Simulation summary

## gaseous HfCl3(OPh), name: trichloro(phenoxo)hafnium
G0W0@ωB97X-D3(BJ)//ωB97X-D3(BJ) results
remark: not checked against measurements
ionization energy of occupied level 13, counted from the highest, degenerate levels grouped: 14.7 eV
ionization energy of occupied level 14, counted from the highest, degenerate levels grouped: 14.9 eV
ionization energy of occupied level 15, counted from the highest, degenerate levels grouped: 15.4 eV
ionization energy of occupied level 16, counted from the highest, degenerate levels grouped: 16.0 eV
ionization energy of occupied level 17, counted from the highest, degenerate levels grouped: 16.8 eV
ionization energy of occupied level 18, counted from the highest, degenerate levels grouped: 18.0 eV

## a-In–Ga–Zn–O with cation ratio In:Ga:Zn = 5:1:6, 11 non-hydroxyl O atoms (those within 4 Å of the defect) at interstitial H (charge +1; as a hydroxyl; nearest metals Ga at 2.6 Å, In at 2.7 Å, In at 2.8 Å, In at 2.9 Å and Zn at 3.3 Å)
r²SCAN results
remark: not checked against measurements; a learned potential made the glass; without the cell's charged background, about 0.2 eV higher per unit of positive charge
initial-state contribution to the mean oxygen 1s binding-energy shift from the same atoms in the absence of the defect: 0.11 eV

## a-In–Ga–Zn–O with cation ratio In:Ga:Zn = 3:2:1, O atom (bonded to 2 In and 2 Ga; 3.50 Å from the defect) at interstitial H (charge -1; as H on metal; nearest metals In at 1.8 Å, In at 1.9 Å, Zn at 3.0 Å, In at 3.2 Å and Ga at 3.2 Å)
r²SCAN results
remark: such values missed their lab check; a learned potential made the glass; usually not the lowest form at this charge; includes a lasting rearrangement of the glass
C_Q(¹⁷O): 4.99 MHz
electric-field-gradient (EFG) asymmetry η: 0.28

## dissociation of adsorbed Si$_2$H$_6$ into adsorbed SiH$_3$SiH$_2$ and H on CH$_2$CHCH$_2$-precovered Co/Si-terminated CoSi(100) (3.4 CH$_2$CHCH$_2$/nm²), periodic surface cell of 1.17 square nanometres
harmonic transition-state theory on optB88-vdW//rev-vdW-DF2 results
remark: the same calculation in rev-vdW-DF2 missed its lab check on clean surfaces' barriers; the layer rearranges into a higher form than its reference, and a lower one may exist; an adsorbed state may be short-lived; it may split as it lands
log10(k$_1$/s⁻¹), forward step, T = 200 °C: 12.4
log10(k$_1$/s⁻¹), forward step, T = 300 °C: 12.6
log10(k$_1$/s⁻¹), forward step, T = 400 °C: 12.7

## amorphous Ga2O3, O atom (bonded to 3 Ga; 3.68 Å from the defect) at an O vacancy with one H 3.0 Å away (charge -1; as H on metal; the missing O was bonded to 3 Ga; the metals nearest to the vacant site are Ga at 1.0 Å, Ga at 1.8 Å, Ga at 2.5 Å, Ga at 3.0 Å and Ga at 3.2 Å)
r²SCAN results
remark: such values missed their lab check; a learned potential made the glass; metals trap two of the electrons; includes a lasting rearrangement of the glass; the sign means little, as η is near 1
C_Q(¹⁷O): 4.29 MHz
electric-field-gradient (EFG) asymmetry η: 0.98

## H$_2$O$_2$ + GeH$_2$F(SiH$_3$) → H$_2$O + GeH$_2$F(OSiH$_3$) (in water), undissociated solutes at 1 mol L⁻¹ in pure water, no explicit solvent molecules
ωB97M-V/C-PCM//B3LYP-D4 results
remark: checked against only a few measurements
Δ$_r$G(25 °C): -444.1 kJ mol⁻¹

## Ru(0001) (clean), band of the antisymmetric C-H stretch of CH3 bonded to Ru and Si (2 modes per cell) at the reacting site after the step SiHMe3 → SiMe3* + H*, slab model with a cell area of 1.0 nm²
rev-vdW-DF2 results
remark: not checked against measurements; the product may have lower forms
IR intensity per cell with the field normal to the surface: 0.0 km/mol

## loss of OAc from Y(OAc)₃ to give Y(OAc)₂ in the gas phase
B2GP-PLYP-D3(BJ)//ωB97X-D3(BJ) results
remark: not checked against measurements
bond strength (BDE, 0 K): 6.19 eV